{"compound": "amorphous In2O3", "system": "O atom (neighbours In at 2.03 Å (which has 5 O), In at 2.07 Å (6 O), In at 2.17 Å (6 O)), defect-free, quenched sample 7, 1 eV broadening, energy scale calibrated to ZnO's measured peak", "method": "r2SCAN with a full core hole", "remark": "not checked against measurements; a learned potential made the glass", "peak cross-section of the O K-edge absorption (1st of 3 peaks) [Mb]": 0.94, "peak cross-section of the O K-edge absorption (2nd of 3 peaks) [Mb]": 0.76, "peak cross-section of the O K-edge absorption (3rd of 3 peaks) [Mb]": 0.52}